- orthorhombic ordered Hf0.5Zr0.5AsS (space group Imm2): optB88-vdW density of electronic states g(E) within roughly 0.2 eV on either side of the Fermi level 0.181 states/eV per atom
- Ba3Mg2Zn (space group P4/mmm), (110) surface, 11.6 Å film: r2SCAN+SOC (remark: doubtful) density of electronic states g(E) within roughly 0.2 eV on either side of the Fermi level 1.097 states/eV per atom
- tetragonal Sc3BiTe2 (space group I4/mmm): r2SCAN-L density of electronic states g(E) within roughly 0.2 eV on either side of the Fermi level 0.692 states/eV per atom
- Sc3RhNi2Sn3, thin (10-10)-oriented layer, ~13 Å thick, indexed on the ordered crystal's axes, outermost Sc replaced by Ti: PBEsol density of electronic states g(E) within roughly 0.2 eV on either side of the Fermi level 0.665 states/eV per atom, spin polarisation of the electronic states near the Fermi level 4.90 %, largest local magnetic moment (spin contribution) 0.480 μ_B